formula; system; theory; remark; result
interstitial H near the interface of nitrided SiO2 on 4H-SiC(11-20); 3.7 Å into the 4H-SiC from interface 1, bonded to 1 C + 1 Si at charge +1, bonded to 3 Si at charge -1; HISS; "one site in one model; the same calculation in HSE06 missed its lab check"; effective correlation energy U_eff at charge state 0 -1.11 eV
N_O point defect close to the interface of amorphous Al2O3 on amorphous InGa3Zn2O8; site with 1 Al, 1 Ga and 1 Zn neighbors in amorphous InGa3Zn2O8, 0.2 Å away from interface 1; TASK; "one site in one model; includes a wider rearrangement of the stack; not converged with the cell's size; the same calculation in HSE06 missed its lab check"; effective correlation energy U_eff at charge state +1 -1.03 eV